Simulation summary

Q: What does r²SCAN give for Pu4S3OF4 (I-42m) (remark: doubtful)?
A: The density of states N(E) averaged over approximately E_F ± 0.4 eV is 0.679 states/eV per atom and the spin polarization around the Fermi energy is 100 %.

Task: estimate the r²SCAN result for the (001) surface of AuSn (Pnma) (5.6 Å film).
Answer: density of states N(E) averaged over approximately E_F ± 0.4 eV 0.484 states/eV per atom

Task: estimate the r²SCAN result for Cl substituting for O (site 2 of 2) in 6H-BaFeO3 (P63/mmc) (1 in 18).
Answer: density of states N(E) averaged over approximately E_F ± 0.4 eV 0.211 states/eV per atom, spin polarization around the Fermi energy -91.16 %, net spin magnetisation per cell 19 μB and largest local spin magnetic moment μ_spin 3.778 μB

Q: What does r²SCAN give for orthorhombic Pd2Ni3PtSi4 (Amm2, #38)?
A: The density of states N(E) averaged over approximately E_F ± 0.4 eV is 0.173 states/eV per atom, the G_Hill is 57.39 GPa, the Hill-averaged Young's modulus is 157.2 GPa, the excess enthalpy over a mechanical mixture of P4/mbm PdNi2Si2 and P4/mbm PdPt2Si2 is 21.23 meV per atom, the Poisson's ratio from the Hill-averaged bulk and shear moduli is 0.370 and the polycrystalline longitudinal sound velocity is 5.491 km/s.

Q: What does BLYP give for trigonal Ba6NiCu (P-31c, #163)?
A: The density of states N(E) averaged over approximately E_F ± 0.4 eV is 0.727 states/eV per atom.

Task: estimate the v2-sregTM result for a Ga_Si center (next to 2 Ge and 2 Si) in monoclinic Sn5Ge3Si4 (Pm, #6) (1 out of 8).
Answer: density of states N(E) averaged over approximately E_F ± 0.4 eV 0.139 states/eV per atom

Task: estimate the r²SCAN result for Si substituting for C in Nb4AlSnC2 (P-6m2) (1 in 8).
Answer: density of states N(E) averaged over approximately E_F ± 0.4 eV 0.465 states/eV per atom

Task: estimate the r2SCAN+D3(BJ) result for a neutral V_Zr center in trigonal Hf2Zr2NbS10 (P-3m1, #164) (simulation box of 45 atoms) (remark: doubtful: the cells may differ in a second way, such as a distortion that only some of them made, so their differences needn't come from the stated change).
Answer: density of states N(E) averaged over approximately E_F ± 0.4 eV 0.114 states/eV per atom

Task: estimate the r2SCAN+rVV10 result for monoclinic TiMo2NbTe7Se (Pm, #6).
Answer: density of states N(E) averaged over approximately E_F ± 0.4 eV 0.591 states/eV per atom and excess enthalpy over a mechanical mixture of Pmm2 TiMo2NbSe8 and Pmm2 TiMo2NbTe8 12.68 meV per atom

Task: estimate the LDA result for a neutral V_Al center in hexagonal Ti2RuAl3 (P6_3/mmc, #194) (simulation box of 36 atoms).
Answer: density of states N(E) averaged over approximately E_F ± 0.4 eV 1.002 states/eV per atom

Task: estimate the PBEsol result for a neutral Pd_Sb center (8-fold site) in tetragonal CePdSb2 (P4/nmm, #129) (simulation box of 32 atoms) (remark: doubtful: the average over energy may be far from the value at the Fermi level itself, and can even change the other way).
Answer: density of states N(E) averaged over approximately E_F ± 0.4 eV 1.982 states/eV per atom

Task: estimate the vdW-DF2 result for orthorhombic CuGe3As4 (Pmn2_1, #31).
Answer: density of states N(E) averaged over approximately E_F ± 0.4 eV 0.279 states/eV per atom

Q: What does r²SCAN give for Bi substituting for Ge (site 2 of 3) in Ca2Pt3PdGe4 (C222) (1 in 12)?
A: The density of states N(E) averaged over approximately E_F ± 0.4 eV is 0.446 states/eV per atom.

Task: estimate the PBEsol result for a Cd_Mg center (14-fold site) in tetragonal Mg3La4Ge (P4/mmm, #123) (1 out of 12).
Answer: density of states N(E) averaged over approximately E_F ± 0.4 eV 0.971 states/eV per atom

Task: estimate the rSCAN result for orthorhombic Sc2Fe4SiGeC2 (Amm2, #38).
Answer: density of states N(E) averaged over approximately E_F ± 0.4 eV 0.815 states/eV per atom

Q: What does r²SCAN give for a neutral V_Ca center (site 1 of 2) in trigonal Ca2Au2PSb (P3m1, #156) (simulation box of 24 atoms) (remark: doubtful)?
A: The density of states N(E) averaged over approximately E_F ± 0.4 eV is 0.248 states/eV per atom.

Q: What does TPSS give for tetragonal Sc2As (P4/nmm, #129)?
A: The density of states N(E) averaged over approximately E_F ± 0.4 eV is 0.764 states/eV per atom.

Q: What does BEEF-vdW give for cubic CrMn2Co (Fm-3m, #225) (remark: doubtful)?
A: The density of states N(E) averaged over approximately E_F ± 0.4 eV is 0.552 states/eV per atom, the spin polarization around the Fermi energy is 34.52 % and the largest local spin magnetic moment μ_spin is 2.905 μB.

Q: What does optB88-vdW give for a Mo_Fe center (next to 4 Fe, 3 Ni and 5 Pt) in triclinic Fe5Pt4Ni4 (P-1, #2) (1 out of 10) (remark: doubtful)?
A: The density of states N(E) averaged over approximately E_F ± 0.4 eV is 1.079 states/eV per atom, the spin polarization around the Fermi energy is -38.61 %, the net spin magnetisation per cell is 29.49 μB and the largest local spin magnetic moment μ_spin is 2.765 μB.

Task: estimate the r2SCAN+D3(BJ)+SOC result for orthorhombic ScTa6Nb2 (Immm, #71).
Answer: density of states N(E) averaged over approximately E_F ± 0.4 eV 1.313 states/eV per atom

Task: estimate the PBEsol result for a neutral Ga-on-Ni antisite in SrMgNiGa (R3m) (32-atom cell).
Answer: density of states N(E) averaged over approximately E_F ± 0.4 eV 0.643 states/eV per atom

Task: estimate the PBEsol result for a Ga_Pt center in orthorhombic HfIrPtNi (Pmmm, #47) (1 out of 8).
Answer: density of states N(E) averaged over approximately E_F ± 0.4 eV 0.544 states/eV per atom, net spin magnetisation per cell 0.000 μB and largest local spin magnetic moment μ_spin 0.000 μB

Task: estimate the optB88-vdW result for a neutral H_i center in trigonal CsLiHgF6 (P312, #149) (simulation box of 27 atoms) (remark: doubtful: the cells may differ in a second way, such as a distortion that only some of them made, so their differences needn't come from the stated change).
Answer: density of states N(E) averaged over approximately E_F ± 0.4 eV 0.402 states/eV per atom

Task: estimate the MS-PBEl result for a Cu_Au center (next to 4 Au, 6 Pd and 2 Sc) in monoclinic Sc2Pd5Au5 (C2/m, #12) (1 out of 15).
Answer: density of states N(E) averaged over approximately E_F ± 0.4 eV 0.318 states/eV per atom